Task: estimate the r²SCAN (VASP) result for one C atom replacing Si at a (6,2) stacking fault (double Shockley type) on the (0001) plane of CSi in P6₃mc (4H polytype, Zhdanov notation read towards the Si face, charge state 0).
Answer: Bader charge of C at the site nearest the fault plane 0.1 e, d_min(C–C) at the site nearest the fault plane 1.681 Å, off-site shift Δr(C) at the site closest to the fault 0.00 Å, Q_Bader(C), far from the fault 0.1 e, shortest carbon–carbon interatomic distance well away from the fault 1.677 Å and distance of the C atom from its ideal site in the bulk-like region far from the fault 0.01 Å

Task: estimate the HSE06 on r²SCAN+rVV10 geometries result for Hf₀.₅Zr₀.₅O₂ + 6.25 at.% La + 6.25 at.% Ta (cation basis), orthorhombic Pbca, antipolar (zero stress, one Hf₁₄Zr₁₄La₂Ta₂O₆₄ special quasirandom structure (SQS)) (remark: not checked against measurements).
Answer: top of the occupied states relative to that of the polar Pca2_1 phase, anion-aligned -0.03 eV and ΔE_CBM vs polar Pca21 phase (anion alignment) -0.11 eV

Task: estimate the DFT-LDA result for wurtzite Zn0.67Mg0.33O with Sc on 4.17% of the cation sites and compensating vacancies on 2.08% of the cation sites (stress-free, one quasi-random Zn29Mg16Sc2O48 cell) (remark: not checked against measurements).
Answer: low-frequency dielectric constant for E ⊥ c, clamped cell 7.53 and ε_zz (static, z ∥ c) at constant strain 10.11

Task: estimate the rev-vdW-DF2 result for atomic Cl adsorbed on Al-terminated θ-CuAl2(001) precovered with 10.9 N per nm² (1.46 nm² cell) (remark: the surface itself rearranges; may include a further rebuilding of the surface).
Answer: net adsorbate charge (Bader partitioning of the electron density) -0.84 e, ΔΦ (after minus before adsorption) 0.35 eV and harmonic ν_max of the adsorbate 243 cm-1

Q: What does transition-state theory on optB88-vdW//r²SCAN+rVV10 give for the reaction Hf(MeCp)2Me(OMe) → C14H19HfO* + H* (by C-H scission; Hf(MeCp)2Me(OMe) = methoxo(methyl)bis(methylcyclopentadienyl)hafnium) at a full inhibitor layer of ethanol (bound by EtOH → C2H5O* + ½ H2; 6.7 per nm²), less one molecule per cell, on clean (110) facet of W (cell footprint 1.48 nm², gas pressure set to 10 Pa) (remark: not checked against measurements; a product has no bond to the surface, and might desorb; the reference layer relaxed to a lower form; with estimated vibrations)?
A: The log k_b (base 10, backward reaction, s⁻¹) at 250 °C is 2.9.

Task: estimate the transition-state theory on rev-vdW-DF2//r²SCAN+rVV10 result for the etch step (*Ge)(*GeF)(*Si)SiF + HF(g) → (*Ge)(*Si)SiF2 + *GeHF (HF breaking the Si-Ge dimer bond) on Si₀.₅Ge₀.₅(100)-2×1 capped with one F per dimer atom (Si site with initial d(Si–F) = 1.59 Å, d(Si–Si) = 2.36 Å, d(Si–Ge) = 2.39, 2.47 Å, 1.22 nm² supercell) (remark: r2SCAN+rVV10 missed its lab check on barriers; one random arrangement of the alloy).
Answer: log10(rate/s⁻¹) per free site, from the gas at 1 Torr and 25 °C -10.6, log10(rate/s⁻¹) per free site, from the gas at 1 Torr and 250 °C -4.7, log10(rate/s⁻¹) per free site, from the gas at 1 Torr and 600 °C -1.5, log10(k/s⁻¹) from the adsorbed state at 25 °C -6.5, log10(k/s⁻¹) from the adsorbed state at 250 °C 1.8 and log10(k/s⁻¹) from the adsorbed state at 600 °C 6.2

Task: estimate the optB88-vdW//r²SCAN+rVV10 result for the reaction Si(nPr)Cl3 → SiC3H7* + Cl* + Cl* + Cl* (in which further bonds part too; Si(nPr)Cl3 = trichloro(propyl)silane) on bare Mo(110) (1.12 nm² cell) (remark: not checked against measurements; other bonds change too).
Answer: energy of the adsorbed products relative to the separated reactants, with surface annealing -5.31 eV

Task: estimate the ωB97X-D3(BJ) result for gaseous NHCl2⁺ (doublet, cation of: dichloroamine).
Answer: Hirshfeld charge on N 0.07 e, Hirshfeld charge on H 0.24 e, Hirshfeld charge per Cl atom 0.35 e, unpaired spin population on nitrogen from Hirshfeld analysis 0.50, unpaired spin population on hydrogen from Hirshfeld analysis 0.02 and integrated spin density on each Cl atom (Hirshfeld partitioning) 0.24

Q: What does LDA on r²SCAN+rVV10 geometries give for a Pca2_1 Hf₀.₅Zr₀.₅O₂ (011) slab in vacuum (6 cation layers) (polar direction c, Hf/Zr/Hf/Zr plane sequence, 1×2 slab cell, O²⁻ addition (positive face) and removal (negative face), 1 of each per 75 Å² cell) (remark: not checked against measurements)?
A: The γ_surf (mean of both faces) is 1.74 J/m², the energy with respect to the bulk monoclinic (P21/c) phase is 722.9 meV per cation, the energy of the uncleaved crystal above the bulk monoclinic phase (space group P21/c) is 43.3 meV per cation, the energy change relative to the bare film per pair of surface charges added (negative = favorable) is -2.417 eV and the E_vac at the face with positive polarisation charge referenced to E_vac at the face with negative polarisation charge is 0.26 eV.

Q: What does detailed balance with unit sticking on optB88-vdW//rev-vdW-DF2 give for Al(CH3)2Cl adsorbed on Al/Sc-terminated Al3Sc(111) (remark: the same calculation in rev-vdW-DF2 missed its lab check on binding energies; some starts fell apart, so it may be short-lived)?
A: The log10 of the desorption rate constant in s⁻¹ at 200 °C is 2.3, the log10 of the desorption rate constant in s⁻¹ at 300 °C is 4.9 and the log10 of the desorption rate constant in s⁻¹ at 400 °C is 6.6.

Task: estimate the r²SCAN+rVV10 result for P42/nmc-phase ZrO₂ whose cation sites are 6.25% Gd and whose anion sites are 3.12% F (zero stress, one Zr₃₀Gd₂O₆₂F₂ special quasirandom structure (SQS)).
Answer: mean Born dynamical charge of Gd 4.06 e, mean Born dynamical charge of Zr 5.41 e, mean Born dynamical charge of O -2.70 e and mean Born dynamical charge of F -1.59 e

Task: estimate the PBE0-D3(BJ)//ωB97X-D3(BJ) result for the dissociative attachment of a free electron to WO₂S (gas phase, products WO₂⁻ and S) (remark: not checked against measurements).
Answer: thermochemical threshold at 0 K 2.40 eV